Computed values

HSE12s run on WV3S6Te2 (P3m1, No. 156) finished: computed energy gap = 0.00 eV
HSE06 run on In3GaAlP5 (R3m), on the lattice of In3GaAlAs5 finished: computed energy gap = 1.07 eV
HSE06 run on Lu3CuO6 (P-1, No. 2) finished: computed energy gap = 2.02 eV
HSE06 run on TaRu3 (I4/mmm, No. 139), at the lattice parameters of WRu3 finished: computed energy gap = 0.00 eV
PBEsol run on ordered Zr4Al0.5Ga0.5 (P4/m, No. 83) finished: computed energy gap = 0.00 eV
HSE06 run on Cu6Si2N (Fm-3m, No. 225) finished: computed energy gap = 0.00 eV
DD-r²SCANH run on Ca2Sn3O8 (C2/m, No. 12), uniaxial strain ε = +2% along [010] finished: computed energy gap = 5.65 eV
r2SCAN run on L10 CoPt (P4/mmm), -1% uniaxial strain along [001] finished: computed energy gap = 0.00 eV [experimental value: unstrained CoPt (phase not stated): band gap = 0 eV (metallic, no gap)]
r²SCAN+D3(BJ)-ATM run on Ba2SiO4 (P21/m, No. 11) finished: computed energy gap = 5.37 eV
HSE12s run on Hf2ZrCN2 (P3m1, No. 156), uniaxial strain ε = -1.5% along [11-20] finished: computed energy gap = 0.00 eV
SCAN run on TaNb2Pd6Al3 (Cmmm) finished: computed energy gap = 0.00 eV
RS-DDH run on WO3 (P4/nmm, No. 129), under biaxial strain of -3.6% in the (100) plane (remark: doubtful: the cell's symmetry or starting geometry may have kept it from a lower structure) finished: computed energy gap = 1.50 eV [experimental value: WO3 (P21/c): band gap = 2.7 eV (n-type)]
PBEsol+DMFT run on Ti3TaIr2 (Cmmm) finished: computed energy gap = 0.00 eV
HISS+SOC run on LaIrAsO (P4/nmm, No. 129) finished: computed energy gap = 0.00 eV
HSE06 run on HfNbC2 (R3m, No. 160) finished: computed energy gap = 0.00 eV
HISS+SOC run on TiPtS2Se2 (C2/m, No. 12) finished: computed energy gap = 1.03 eV
optB86b-vdW run on MgSiO3 (C2/m, No. 12) finished: computed energy gap = 4.77 eV [experimental value: MgSiO3 (enstatite, Pbca): band gap = 8.8 eV (300 K, normal-incidence specular reflectance)]
HSE06 run on KNaCu2Se2 (P-3m1, No. 164), under biaxial strain of -3% in the (0001) plane finished: computed energy gap = 1.21 eV
HSEsol run on HfZr2NiRu2 (I4mm, No. 107) finished: computed energy gap = 0.00 eV
HSEsol+SOC run on ordered Mg0.5Zn0.5Te (I-42d, No. 122), under biaxial strain of +1% in the (110) plane, other dimensions fixed finished: computed energy gap = 2.31 eV
HSE06 run on Zn2SiO4 (I-42d) finished: computed energy gap = 4.69 eV [experimental value: Zn2SiO4 (willemite, R-3): band gap = 5.4 eV]
rev-vdW-DF2 run on NbPt2Se3Te3 (P3m1, No. 156) finished: computed energy gap = 0.00 eV
PBEsol+DMFT run on Ti2AgGa (Fm-3m) finished: computed energy gap = 0.00 eV
HSE06 run on IrSn2 (I4/mcm, No. 140), at the lattice parameters of CoSn2 finished: computed energy gap = 0.00 eV [experimental value: unstrained IrSn2 (Fm-3m): band gap = 0 eV (a metal, no gap)]